DFT results

r2SCAN predicts that the FrLuS2(11-20) surface (P6_3/mmc) (6.0 Å film) has a surface energy of 0.61 J/m². PET-MAD-S 1.6 (machine-learned potential) predicts that the Ba2IrAuGe(110) surface (P4/nmm) (8.7 Å film) has a surface energy of 0.62 J/m². PBEsol gives the Zr6Ga2Al(10-10) surface (P-62m) (13.0 Å film) a surface energy of 1.96 J/m². LDA gives the Zr2PdSi2(100) surface (Immm) (3.8 Å film) (remark: doubtful: it includes the strain energy of another functional's geometry) a surface energy of 2.45 J/m². PBEsol predicts that the (11-20) surface of InAsF6 (R-3) (3.8 Å film) has a surface energy of 0.07 J/m². PBEsol+U gives the BaZnCl4(001) surface (Pbcn) (10.2 Å film) (remark: doubtful: it includes the strain energy of another functional's geometry) a surface energy of 0.19 J/m². MACE-MPA-0 (machine-learned potential) predicts that the MnIr2Al4(0001) surface (R-3m) (13.4 Å film) has a surface energy of 1.62 J/m². r2SCAN gives the Sc2SiTe(10-10) surface (R-3m) (4.5 Å film) a surface energy of 1.02 J/m². mBEEF predicts that the W5Ag(100) surface (Cmmm) (9.1 Å film) (remark: doubtful: it includes the strain energy of another functional's geometry) has a surface energy of 2.61 J/m². optB86b-vdW predicts that the (110) surface of Nb2Ru3Al (P4/mmm) (8.8 Å film) (remark: doubtful: it includes the strain energy of another functional's geometry) has a surface energy of 2.37 J/m². r2SCAN+rVV10 predicts that the TaCo6Si6(10-11) surface (P6/mmm) (7.3 Å film) has a surface energy of 2.54 J/m². r2SCAN gives the ScIrSn(10-10) surface (P-62m) (13.0 Å film) a surface energy of 1.59 J/m². SevenNet-0 (machine-learned potential) predicts that the (10-10) surface of MnAl6Si2 (P-62m) (17.7 Å film) has a surface energy of 0.56 J/m². r2SCAN predicts that the Cu2CdGeSSe3(010) surface (Cm) (4.0 Å film) has a surface energy of 0.45 J/m². PBEsol predicts that the (11-20) surface of LaYBi2 (R-3m) (9.1 Å film) has a surface energy of 0.98 J/m². HSE06 gives the (311) surface of NbRh3 (Pm-3m) (7.0 Å film) (remark: doubtful: it includes the strain energy of another functional's geometry) a surface energy of 2.96 J/m². r2SCAN predicts that the (101) surface of Ru2NiAl3 (P4/mmm) (8.4 Å film) has a surface energy of 2.67 J/m². LDA predicts that the InAl3Sb4(010) surface (Cm) (11.1 Å film) (remark: doubtful: it includes the strain energy of another functional's geometry) has a surface energy of 0.67 J/m². r2SCAN+rVV10 predicts that the Ni6Zn8Ga(0001) surface (R-3) (9.7 Å film) has a surface energy of 1.69 J/m². PBEsol predicts that the La2PtAl(11-20) surface (R3m) (9.1 Å film) has a surface energy of 1.17 J/m². HSE12+SOC gives the Na2ThF6(11-20) surface (P-31m) (11.3 Å film) (remark: doubtful: it includes the strain energy of another functional's geometry) a surface energy of 0.45 J/m². MS-PBEl predicts that the aragonite CaCO3(001) surface (Pnma) (7.9 Å film) (remark: doubtful: it includes the strain energy of another functional's geometry) has a surface energy of 0.57 J/m². Experiment gives CaCO3 (R-3c) a surface energy of 0.23 J/m² (experimental). PET-OMAD-S (machine-learned potential) gives the AuSn4Sb(010) surface (C2/c) (8.7 Å film) a surface energy of 0.55 J/m². r2SCAN predicts that the SrCaTe4(100) surface (P4/nbm) (3.4 Å film) has a surface energy of 0.50 J/m². MACE-MPA-0 (machine-learned potential) predicts that the La6GeTe5(010) surface (C2/m) (20.2 Å film) has a surface energy of 0.57 J/m². PBEsol gives the Zn2HfO4(010) surface (Pbam) (4.8 Å film) a surface energy of 0.47 J/m². r2SCAN predicts that the (10-10) surface of CdCo2F6 (P-31m) (13.4 Å film) (remark: doubtful: the cell isn't fully relaxed) has a surface energy of 0.87 J/m². PET-MAD-S 1.6 (machine-learned potential) predicts that the KIrS2(11-20) surface (P-3m1) (7.3 Å film) has a surface energy of 0.95 J/m². r2SCAN predicts that the Sc6Au5Ag(010) surface (Cmmm) (7.2 Å film) has a surface energy of 1.24 J/m². HSE06 predicts that the PdZn5(010) surface (Amm2) (8.4 Å film) (remark: doubtful: it includes the strain energy of another functional's geometry) has a surface energy of 0.91 J/m². HSE06 gives the (10-10) surface of Zr3Co2PtAl3 (P-62m) (12.0 Å film) (remark: doubtful: it includes the strain energy of another functional's geometry) a surface energy of 2.24 J/m². r2SCAN gives the Sr5Ga2(001) surface (C2/c) (12.1 Å film) a surface energy of 0.60 J/m².